Formula & Symmetry & Case & Functional & Remark & Result \\
\hline
MgMn2Hg2Te5 & Cm & no spin & AM05 & doubtful: it includes the strain energy of another functional's geometry & energy relative to the ferromagnetic start 1746 meV per Mn atom \\
Ba$_{2}$SnOS$_{3}$ & Immm, orthorhombic & - & DFT (r2SCAN) & - & density 4.930 g/cm³; mean distance to the nearest neighbour 2.581 Å; lattice constant a 4.220 Å; lattice constant b 5.042 Å; lattice constant c 16.00 Å; mean distance from the Sn site to its 2 nearest neighbours 2.110 Å \\
AuAg4 & I4/mmm & - & DFT (r2SCAN) & - & bulk modulus 113 GPa \\
PtCo$_{3}$Ni & R3m, rhombohedral & under uniaxial strain of +0.75% in the [010] direction & EAM (force field) & - & volume 11.9 Å³/atom \\